[PBEsol] GdPd2GaSi2 (#65): B_0 = 135 GPa
[LDA] Sb3SeS2 (#1) (remark: doubtful): electronic density of states near the Fermi level (within about 0.4 eV) = 0.166 states/eV per atom
[PET-MAD-S 1.6 (machine-learned potential)] AlSb (Cm): formation energy from the elements = 0.17 eV per atom; vs expt.: AlSb (F-43m): formation enthalpy -0.26092 eV/atom (298 K)
[HSE06] Ba2Au3Zn4Ge (#115), neutral Au-on-Zn antisite (site 1 of 3), 30-atom cell: electronic density of states near the Fermi level (within about 0.4 eV) = 0.360 states/eV per atom
[LDA] stannite Cu2HgGeS4, Ge-site B, 1 in 4: calculated widest DOS gap near the Fermi level E_F = 0.391 eV, calculated E_LUMO − E_HOMO = 0.000 eV; vs expt.: undoped Cu2HgGeS4 (high-temperature orthorhombic, Pmn21): band gap 1.6 eV
[MACE-MPA-0 (machine-learned potential)] HfTiTaFe (#69): volume = 16.7 Å³/atom
[vdW-DF-cx] MoPtNi2 (#139): electronic density of states near the Fermi level (within about 0.4 eV) = 0.868 states/eV per atom
[OFR2] L12 Pt3Sn (Pm-3m), Ca substituting for Sn, 1 in 8: electronic density of states near the Fermi level (within about 0.4 eV) = 0.429 states/eV per atom
[PBEsol] Ti3In3Al2, (10-10) film, about 13 Å thick (on the ordered crystal's own axes): calculated E_gap = 0.00 eV
[rev-vdW-DF2] B2 PdIn: electronic density of states near the Fermi level (within about 0.4 eV) = 0.380 states/eV per atom
[r²SCAN] GaB2P2Sb (#156), (11-20) slab, 5.4 Å film: WF = 5.14 eV
[r²SCAN+rVV10] MgScNi (#63), (001) slab, 3.8 Å film: surface energy per unit area = 1.47 J m-2
[HSE06] Mg3MnN3 (#63), N-site P (6-fold site), 1 in 12: substitutional energy = 2.33 eV
[rev-vdW-DF2] TiNb2CN2 (I4/mmm), (110) surface, 6.5 Å film: electronic density of states near the Fermi level (within about 0.2 eV) = 0.473 states/eV per atom
[PBEsol] Ag4Sn2Se5 (R-3m) (remark: without LO-TO splitting): top zone-centre optical mode = 196 cm^-1
[r²SCAN+SOC] Ti4AuGa3 (#123), Ga-site Sn (site 2 of 2), 1 in 12: electronic density of states near the Fermi level (within about 0.4 eV) = 0.714 states/eV per atom